Computed values

MEAM (force field) run on MnFeNi (#107), (001) biaxial strain, ε = +1.5% finished: volume per atom = 11.9 Å^3/atom
PBE run on AuCuSn2 (Imm2), +3% biaxial strain in the (100) plane finished: volume per atom = 22.2 Å^3/atom